(ethylcyclopentadienyl)(pyrrolyl)ruthenium adsorbed on a full inhibitor layer of acetylacetone (enol) (bound by Hacac → C5H7O2* + ½ H2; 3.4 per nm²), less one molecule per cell, on clean (100)-oriented TiN surface (1.78 nm² supercell) was studied in r2SCAN+rVV10 (remark: not checked against measurements), where its energy change on adsorption of the intact molecule (negative if bound) equals -0.69 eV.
Within rev-vdW-DF2//r2SCAN+rVV10, Mo(CO)6 adsorbed on a full inhibitor layer of butyltrihydroxysilane (bound by Si(nBu)(OH)3 → SiC4H11O3* + ½ H2; 5.2 per nm²) on bare Mo(110) slab (1.54 nm² supercell) (remark: not checked against measurements; the reference layer relaxed to a lower form) is found to have an energy change on adsorption of the intact molecule (negative if bound) of -0.33 eV.
Within transition-state theory on r2SCAN+rVV10, the reaction C3H7O* + H2 → iPrOH + H* at a full inhibitor layer of isopropanol (bound by iPrOH → C3H7O* + ½ H2; 3.4 per nm²) on bare Cu(111) slab (10 Pa gas pressure, 1.48 nm² cell) (remark: this method missed its lab check on layers' densities and losses) is found to have a log10(r_net / s⁻¹) per site at 150 °C, competing reactions neglected of -2.9, a log10(r_net / s⁻¹) per site at 250 °C, competing reactions neglected of -1.8, a log10(r_net / s⁻¹) per site at 350 °C, competing reactions neglected of -1.1 and a log10(r_net / s⁻¹) per site at 450 °C, competing reactions neglected of -0.5.
MoO2Cl2 adsorbed on a full inhibitor layer of butylphosphonic acid (bound by BuPO3H2 → PC4H10O3* + ½ H2; 5.4 per nm²) on bare Co(0001) slab (1.47 nm² supercell) was studied in optB88-vdW//r2SCAN+rVV10 (remark: not checked against measurements), where its energy change on adsorption of the intact molecule (negative if bound) equals -0.50 eV.